formula	space group	system	method	remark	Bader charge of the Re atom in charge state 0 [e]
cubic MgZn7Se8	F-43m, #216	rhenium atom occupying a magnesium lattice site (ReMg), an ordered alloy	r²SCAN	this charge state isn't settled	0.73